Computed values

According to HSE06 at r²SCAN's lattice, a sulfur–sulfur defect pair (S<sub>C</sub>–S<sub>C</sub>) in diamond (C) (charge -2, Cs symmetry) has an average distance between the defect S and its 2 neighbouring C atoms in a supercell of 96 lattice sites sampled at a single k-point of 1.668 Å.